DFT results

one H2O molecule on free-standing graphene with a trivacancy, dissociated and chemisorbed / HSE06-D3(BJ) on r²SCAN+rVV10 geometries (remark: bonds of the sheet break open; one such state, which may not be the lowest; the spin state depends on the k-mesh) / total magnetization 2 μ_B
amorphous In-Ga-Zn oxide (In:Ga:Zn = 1:1:2), O atom (bonded to 1 In, 2 Ga and 1 Zn; 3.74 Å from the defect) at an O vacancy holding one H (charge -1; as H on metal; the missing O was bonded to 1 In, 1 Ga and 2 Zn; nearest metals In at 1.6 Å, Ga at 1.6 Å, Zn at 2.5 Å, Ga at 2.9 Å and Zn at 2.9 Å) / DFT (r2SCAN) (remark: not checked against measurements; a learned potential made the glass; metals trap two of the electrons, and in HSE06 such forms are almost never as stable as charge +1; without the cell's charged background, about 0.2 eV higher per unit of positive charge; with the core hole its sign may differ) / O 1s binding energy shift in the initial-state approximation, relative to the O mean in the pristine film -0.16 eV / O 1s BE shift (initial state only, same atom, defective minus pristine) -0.30 eV